[PET-OMat-S (machine-learned potential)] ordered Zr0.5Ti0.5NbI6 (space group C2/m, #12) (remark: doubtful: it includes the strain energy of another functional's geometry): formation energy referenced to the P-31m phases of ZrNbI6 and TiNbI6 = -0.033 meV per atom